{"compound": "CdBr2", "space_group": "Pnnm", "method": "r2SCAN+rVV10", "volume [Å³ per atom]": 28.6}
{"compound": "Gd4O5", "space_group": "I4cm, No. 108", "method": "DFT-r2SCAN", "energy of formation [eV per atom]": -3.42}
{"compound": "CaHfO", "space_group": "P3m1", "system": "no spin", "method": "DFT-r2SCAN", "energy of formation [eV per atom]": -2.11}
{"compound": "V2Fe4BeSi", "space_group": "P4/mmm, No. 123", "method": "DFT-r2SCAN", "bulk modulus [GPa]": 266}
{"compound": "Mo4Ir5Ge", "space_group": "Pmc21, No. 26", "method": "DFT-r2SCAN", "volume [Å³ per atom]": 15.0}
{"compound": "BaTi2Bi2", "space_group": "I4/mmm", "system": "(103) surface", "method": "DFT-r2SCAN", "work function [eV]": 3.41}
{"compound": "Cu2FeGaS4", "space_group": "P21, No. 4", "method": "DFT-r2SCAN", "density [g/cm³]": 4.30, "energy above competing phases [meV/atom]": 14, "cohesive energy [eV/atom]": 3.99}
{"compound": "W2Tc2H3", "space_group": "Pbam", "method": "DFT-r2SCAN", "volume [Å³ per atom]": 9.4}
{"compound": "MoRh7", "space_group": "P-6m2, No. 187", "method": "DFT-r2SCAN", "bulk modulus [GPa]": 285}
{"compound": "La2V2Ge3", "space_group": "Ima2, No. 46", "method": "DFT-r2SCAN", "net moment [μB per atom]": 0.43}
{"compound": "RbZnAlF6", "space_group": "Imma, No. 74", "method": "G0W0 from r2SCAN", "least direct gap by G0W0 from r2SCAN [eV]": 9.76, "excess of the least direct gap over the band gap by G0W0 from r2SCAN [eV]": 0.00}
{"compound": "Nb3MoO8", "space_group": "Cm, No. 8", "method": "a test of r2SCAN+U's magnetic order (no splitting calculated)", "remark": "not an altermagnet", "mean altermagnetic splitting in HSE06 [eV]": 0.000}
{"compound": "CeTiGe2", "space_group": "I41/amd, No. 141", "method": "DFT-r2SCAN", "volume [Å³ per atom]": 21.0}
{"compound": "W7Ge", "space_group": "Im-3m, No. 229", "method": "DFT-r2SCAN", "energy of formation [eV per atom]": 0.24}
{"compound": "Mn2CoSi", "space_group": "P4/nmm", "method": "DFT-r2SCAN", "calculated band gap [eV]": 0.00}
{"compound": "Na14LaTcSi4O20", "space_group": "I-4, No. 82", "method": "DFT-r2SCAN", "energy of formation [eV per atom]": -2.33}